Formula	Symmetry	System	Functional	Result
ordered Mg1.5Hg0.5Rh	C2/m	-	DFT-r2SCAN	calculated density 8.23 g/cm^3; signed distance to the hull of all other phases (positive above) 27 meV atom⁻¹; cohesive energy per atom 3.16 eV per atom; electronic DOS g(EF) 0.24 per eV per atom
PdLi2Sb	Fm-3m	(110) face	r2SCAN+rVV10	surface energy per unit area 0.72 J m-2
ordered Mg0.5Zn0.5Se	Pmn21	-	an optimally tuned hybrid (PBE-based)	tuned short-range exact-exchange mixing parameter 41.6 %; second central moment of the Wannier function used in the tuning procedure 2.24 Å²
NbBrCl4	P-1	(3-12) face	r2SCAN+rVV10	surface energy per unit area 0.14 J m-2
ScIrSi2	Pnma	-	DFT-r2SCAN	bulk modulus 161 GPa
MoRu3	P63/mmc	dilute Co solute	DFT-r2SCAN	E_sol(Co) 0.33 eV; E_sol(Co) at the solubility limit 0.33 eV; volume change per Co solute atom -2.7 Å3
LaPtAl3	I4mm	neutral Al vacancy	DFT-r2SCAN	change in total supercell magnetisation on introducing a vacancy 0.00 Bohr magnetons
Nb2Zr3Ge3	P63/mcm	(11-22) face	DFT-r2SCAN	WF 3.82 eV
Ga2Re	P6222	spin-unpolarized	DFT-r2SCAN	E_f -0.03 eV per atom
thallium(I) metaphosphate (TlPO3)	P-421c	-	DFT-HSE06	min[E_CB2(k) − E_CB1(k)] for k near the CBM (HSE06, up to 5 eV) 0.12 eV
Cu2ZnSnTe2Se2	C2	-	DFT-HSE06	theoretical minimum vertical gap between the valence and conduction bands 0.60 eV; theoretical energy gap including spin-orbit interaction 0.43 eV
Mo2CuO7	P2/c	-	DFT-HSE06	atomic volume 15.9 A^3/atom